Calculated properties

PbPt₃Ti₃Si₂ (Imm2) by r2SCAN meta-GGA => atomic volume 18.1 Å³/atom
Ba2SrPbTeS3 (Pm) by PET-MAD-S 1.6 (machine-learned potential) => atomic volume 32.5 Å³/atom
Sn₂AgHf (P4/mmm) by rMS-RPBEl => DOS near EF (about ±0.2 eV) 0.432 states/eV per atom, avg. Fermi velocity vF 5.868 10⁵ m/s
Pb3SnS4 (R-3m) by SevenNet-0 (machine-learned potential) => lowest optical-branch frequency at the BZ center (negative for an imaginary mode) -58.53 cm⁻¹
Mg3ZrIr4 (P4/mmm) by DFT (PBEsol) => DOS near EF (about ±0.2 eV) 0.358 states/eV per atom, shear modulus (VRH average) 83.83 GPa, Hill-averaged Young's modulus 216.5 GPa, stiffness matrix element C11 301.4 GPa, stiffness matrix element C12 85.90 GPa, stiffness matrix element C13 135.5 GPa
CuCoW (Imm2) by PET-OMat-S (machine-learned potential) => ΔEf 0.17 eV per atom
CoZrAs (F4̄3m), (001) plane strained biaxially by +2.4%, remaining dimensions unchanged by DFT (PBEsol) => total energy per atom referenced to zero strain 21.25 meV/atom, half-trace of the in-plane stress tensor (compression negative) 8.460 GPa
chalcopyrite CuBSe₂ by HSE06 hybrid DFT => theoretical energy band gap 2.42 eV
Nb₅Mn₂ (R3̄m) by DFT (PBEsol) => DOS near EF (about ±0.2 eV) 0.792 states/eV per atom, shear modulus (VRH average) 67.21 GPa, Hill-averaged Young's modulus 181.8 GPa, stiffness matrix element C11 286.6 GPa, stiffness matrix element C12 146.9 GPa, stiffness matrix element C13 172.1 GPa
Rh3In (I4/mmm) by PBEsol+DMFT => largest local d moment surviving at long times in the paramagnet 0.150 μ_B, highest instantaneous on-site magnetic moment of the d electrons 1.276 μ_B, quasiparticle mass renormalisation 1.231
InAgCl₄ (I4̄), at 6 GPa by r2SCAN meta-GGA => ε(0) 6.3
WYO₄ (Cmmm), (001) in-plane biaxial strain of -3% by r2SCAN meta-GGA => longest center-to-vertex distance in the O coordination polyhedron 2.317 Å, relative change in the (001) interplanar spacing 2.246 %
Sb₂Se₂Te (Cm) by rVV10 => theoretical energy band gap 0.28 eV
GaAg₂BaS₄ (I4̄2m) by HISS => theoretical energy band gap 0.00 eV
AlGaIn₂P₄ (Cm) by r2SCAN+D3(BJ) (remark: doubtful: it includes the strain energy of another functional's geometry) => ΔEf -0.45 eV per atom
Ga₄CdP₄Se (R3m) by r2SCAN meta-GGA => atomic volume 21.6 Å³/atom